wurtzite-structure Al0.67Sc0.33N with 12.5% of its cation sites occupied by Y, zero external stress, single Al26Sc16Y6N48 SQS cell, lowest-lying free (unconstrained) switching path found, 48-f.u. cell by LDA (remark: not checked against measurements) => polarization switching barrier 44.5 meV per formula unit
wurtzite ZnO with Cd on 33.3% of the cation sites, stress-free, one quasi-random Zn32Cd16O48 cell, lowest unconstrained path found for polarization reversal in 48 formula units by HSE06 on r2SCAN+rVV10 geometries (remark: not checked against measurements) => polarization switching barrier 49.6 meV per formula unit
zinc- and hafnium-codoped wurtzite AlN, with 8.33% and 8.33% of cation sites occupied, respectively, σ = 0, Al40Zn4Hf4N48 SQS (one configuration), homogeneous P reversal, wurtzite → h-BN-like → inverted wurtzite by LDA (remark: not checked against measurements) => polarization switching barrier 153.4 meV per formula unit, energy offset of the reversed-polarization state from the starting state, without dopant migration 1.2 meV per formula unit, Psp (half the switching charge along c) 126.3 μC/cm2
Sr-doped polar orthorhombic ZrO2 (Pca2₁) with Sr on 3.12% of cation sites and charge-compensating vacancies on 1.56% of O sites, ε = +3% (biaxial), (111) film, Zr31SrO63 SQS supercell, uniform P reversal, spacer and polar layers trading places by r2SCAN+rVV10 (remark: not checked against measurements) => polarization switching barrier 17.1 meV per formula unit, energy offset of the reversed-polarization state from the starting state, without dopant migration 8.8 meV per formula unit, Psp (half the switching charge along c) 38.9 μC/cm2, OOP spontaneous polarization 21.8 μC/cm2
wurtzite-structure ZnO with 16.7% of its cation sites occupied by Sr, σ = 0, Zn40Sr8O48 SQS (one configuration), homogeneous P reversal, wurtzite → h-BN-like → inverted wurtzite by LDA (remark: not checked against measurements) => polarization switching barrier 137.1 meV per formula unit, energy offset of the reversed-polarization state from the starting state, without dopant migration 6.3 meV per formula unit, Psp (half the switching charge along c) 78.3 μC/cm2
Ce-substituted Pca2₁ ZrO2, 6.25% of cation sites, (111) epitaxial film, biaxial strain of 0%, alloy modelled by one Zr30Ce2O64 SQS, spatially uniform switching by oxygen transit through the metal planes, via Pbcm by LDA (remark: not checked against measurements) => polarization switching barrier 137.2 meV per formula unit, energy offset of the reversed-polarization state from the starting state, without dopant migration -0.1 meV per formula unit, Psp (half the switching charge along c) 68.3 μC/cm2
Al-doped polar orthorhombic ZrO2 (Pca2₁) with Al on 6.25% of cation sites and charge-compensating vacancies on 1.56% of O sites, biaxially strained (-3%) (001) film, single Zr30Al2O63 SQS, coherent polarization reversal through the tetragonal structure by HSE06 on r2SCAN+rVV10 geometries (remark: not checked against measurements) => polarization switching barrier 56.8 meV per formula unit
zinc- and titanium-codoped wurtzite AlN, with 8.33% and 8.33% of cation sites occupied, respectively, zero external stress, single Al40Zn4Ti4N48 SQS cell, lowest-lying free (unconstrained) switching path found, 48-f.u. cell by GGA-PBEsol (remark: not checked against measurements) => polarization switching barrier 78.3 meV per formula unit
polar orthorhombic (Pca21) Hf0.75Zr0.25O2, 0 GPa, one Hf24Zr8O64 quasirandom supercell, spatially uniform +P to −P switching, tetragonal pathway by r²SCAN (remark: not checked against measurements) => polarization switching barrier 72.5 meV per formula unit, Psp (half the switching charge along c) 52.1 μC/cm2
polar o-phase (Pca21) ZrO2 containing uncompensated O vacancies at a site concentration of 3.12%, stress-free Zr32O62 supercell, lowest-barrier unconstrained polarization reversal pathway found in 32 f.u. by HSE06 on r2SCAN+rVV10 geometries (remark: not checked against measurements; a path that begins at a vacancy wasn't tried) => polarization switching barrier 41.1 meV per formula unit
Ga-doped polar orthorhombic ZrO2 (Pca2₁) with Ga on 12.5% of cation sites and charge-compensating vacancies on 3.12% of O sites, zero external stress, single Zr28Ga4O62 SQS cell, lowest-lying free (unconstrained) switching path found, 32-f.u. cell by r2SCAN+rVV10 (remark: not checked against measurements; the polar phase is strongly distorted; the saddle is unconfirmed; may be too low) => polarization switching barrier 61.4 meV per formula unit
wurtzite-structure Al0.75Sc0.25N with 8.33% of its cation sites occupied by Ga, (0001) layer under equibiaxial strain of -1%, one Al32Sc12Ga4N48 special quasi-random cell, domain-wall-free polarity inversion through the h-BN-like layered structure by LDA (remark: not checked against measurements) => polarization switching barrier 342.1 meV per formula unit, energy offset of the reversed-polarization state from the starting state, without dopant migration 4.8 meV per formula unit
polar orthorhombic (Pca21) ZrO2, (111) film, ε_biax = 0%, homogeneous ferroelectric switching, layer-swapping path (polar to spacer, spacer to polar) by GGA-PBEsol (remark: not checked against measurements) => polarization switching barrier 42.0 meV per formula unit, Psp (half the switching charge along c) 54.5 μC/cm2
wurtzite AlN with Mg on 8.33% of the cation sites and Ta on 4.17% of the cation sites, stress-free, one quasi-random Al42Mg4Ta2N48 cell, lowest unconstrained path found for polarization reversal in 48 formula units by r2SCAN+rVV10 (remark: not checked against measurements) => polarization switching barrier 83.4 meV per formula unit
polar orthorhombic (Pca21) HfO2 with Al on 12.5% of the cation sites and compensating vacancies on 3.12% of the O sites, with the dopants filling adjacent cation planes in turn, normal to the polar phase's c axis, stress-free, Hf28Al4O62 cell, uniform polarization reversal with the polar and spacer layers swapping roles by r²SCAN (remark: not checked against measurements) => polarization switching barrier 44.3 meV per formula unit, energy offset of the reversed-polarization state from the starting state, without dopant migration 31.6 meV per formula unit, Psp (half the switching charge along c) 33.4 μC/cm2
polar orthorhombic (Pca21) ZrO2 with La on 6.25% of the cation sites and Ta on 6.25% of the cation sites, no applied stress, Zr28La2Ta2O64 quasirandom supercell (one configuration), homogeneous reversal via polar-spacer layer interchange by GGA-PBEsol (remark: not checked against measurements) => polarization switching barrier 28.5 meV per formula unit, energy offset of the reversed-polarization state from the starting state, without dopant migration -3.2 meV per formula unit, Psp (half the switching charge along c) 52.4 μC/cm2
wurtzite-structure GaN with 16.7% of its cation sites occupied by Sc, (0001) layer, +3% biaxial strain, one quasi-random Ga40Sc8N48 structure, lowest polarization-inversion path found with no constraint on the path, 48 formula units by GGA-PBEsol (remark: not checked against measurements) => polarization switching barrier 80.2 meV per formula unit
polar orthorhombic (Pca21) HfO2, (101) film, ε_biax = -3%, homogeneous ferroelectric switching, layer-swapping path (polar to spacer, spacer to polar) by GGA-PBEsol (remark: not checked against measurements) => polarization switching barrier 31.0 meV per formula unit, Psp (half the switching charge along c) 60.0 μC/cm2
wurtzite-structure Al0.83Sc0.17N with 12.5% of its cation sites occupied by Gd, zero external stress, single Al34Sc8Gd6N48 SQS cell, lowest-lying free (unconstrained) switching path found, 48-f.u. cell by HSE06 on r2SCAN+rVV10 geometries (remark: not checked against measurements) => polarization switching barrier 36.9 meV per formula unit
Ge-doped wurtzite Al0.75Sc0.25N with Ge on 6.25% of cation sites and charge-compensating vacancies on 2.08% of cation sites, σ = 0, Al32Sc12Ge3N48 SQS (one configuration), homogeneous P reversal, wurtzite → h-BN-like → inverted wurtzite by LDA (remark: not checked against measurements) => polarization switching barrier 97.8 meV per formula unit, energy offset of the reversed-polarization state from the starting state, without dopant migration 3.9 meV per formula unit, Psp (half the switching charge along c) 116.2 μC/cm2
calcium- and titanium-codoped wurtzite GaN, with 8.33% and 8.33% of cation sites occupied, respectively, zero external stress, single Ga40Ca4Ti4N48 SQS cell, lowest-lying free (unconstrained) switching path found, 48-f.u. cell by LDA (remark: not checked against measurements) => polarization switching barrier 90.9 meV per formula unit
Sc-doped polar orthorhombic Hf0.5Zr0.5O2 (Pca2₁) with Sc on 6.25% of cation sites and charge-compensating vacancies on 1.56% of O sites, biaxially strained (-3%) (111) film, single Hf15Zr15Sc2O63 SQS, coherent polarization reversal through the tetragonal structure by r2SCAN+rVV10 (remark: not checked against measurements; probably an upper bound) => polarization switching barrier 23.5 meV per formula unit
wurtzite-structure Al0.83Sc0.17N with 4.17% of its cation sites occupied by Y, σ = 0, Al38Sc8Y2N48 SQS (one configuration), homogeneous P reversal, wurtzite → h-BN-like → inverted wurtzite by HSE06 on r2SCAN+rVV10 geometries (remark: not checked against measurements) => polarization switching barrier 156.4 meV per formula unit
Ba-doped polar orthorhombic ZrO2 (Pca2₁) with Ba on 3.12% of cation sites and charge-compensating vacancies on 1.56% of O sites, (001) layer, -1% biaxial strain, one quasi-random Zr31BaO63 structure, lowest polarization-inversion path found with no constraint on the path, 32 formula units by GGA-PBEsol (remark: not checked against measurements) => polarization switching barrier 27.9 meV per formula unit
wurtzite-structure ZnO with 25% of its cation sites occupied by Sr, zero external stress, single Zn36Sr12O48 SQS cell, lowest-lying free (unconstrained) switching path found, 48-f.u. cell by HSE06 on r2SCAN+rVV10 geometries (remark: not checked against measurements) => polarization switching barrier 28.5 meV per formula unit
polar orthorhombic (Pca21) HfO2 with In on 6.25% of the cation sites and Nb on 6.25% of the cation sites, no applied stress, Hf28In2Nb2O64 quasirandom supercell (one configuration), homogeneous reversal via polar-spacer layer interchange by HSE06 on r2SCAN+rVV10 geometries (remark: not checked against measurements; may be too low, as this method's own top may lie elsewhere) => polarization switching barrier 34.8 meV per formula unit
wurtzite-structure Ga0.75Sc0.25N with 12.5% of its cation sites occupied by In, zero external stress, single Ga30Sc12In6N48 SQS cell, lowest-lying free (unconstrained) switching path found, 48-f.u. cell by LDA (remark: not checked against measurements) => polarization switching barrier 91.5 meV per formula unit
polar orthorhombic (Pca2_1) ZrO2, Gd on 12.5% of cation sites, Ti on 6.25% of cation sites, compensating O vacancies on 3.12% of O sites, zero external stress, single Zr26Gd4Ti2O62 SQS cell, lowest-lying free (unconstrained) switching path found, 32-f.u. cell by HSE06 on r2SCAN+rVV10 geometries (remark: not checked against measurements; the polar phase is strongly distorted) => polarization switching barrier 75.4 meV per formula unit
polar orthorhombic (Pca2_1) Hf0.5Zr0.5O2, Y on 6.25% of cation sites, Sc on 6.25% of cation sites, compensating O vacancies on 3.12% of O sites, 0 GPa, one Hf14Zr14Y2Sc2O62 quasirandom supercell, spatially uniform +P to −P switching, tetragonal pathway by r2SCAN+rVV10 (remark: not checked against measurements; the polar phase is strongly distorted; probably an upper bound) => polarization switching barrier 25.5 meV per formula unit
zinc- and silicon-codoped wurtzite Al0.75Sc0.25N, with 2.08% and 2.08% of cation sites occupied, respectively, zero external stress, single Al34Sc12SiZnN48 SQS cell, lowest-lying free (unconstrained) switching path found, 48-f.u. cell by GGA-PBEsol (remark: not checked against measurements) => polarization switching barrier 71.2 meV per formula unit
wurtzite AlN with Y on 8.33% of the cation sites, with the dopants filling whole columns along c, stress-free, Al44Y4N48 cell, uniform polarization reversal through the layered hexagonal structure by r2SCAN+rVV10 (remark: not checked against measurements) => polarization switching barrier 287.1 meV per formula unit, energy offset of the reversed-polarization state from the starting state, without dopant migration 0.0 meV per formula unit
wurtzite-type GaN, (0001) film, -1% biaxial strain, lowest-barrier unconstrained switching path found, 48 f.u. by LDA (remark: not checked against measurements) => polarization switching barrier 135.4 meV per formula unit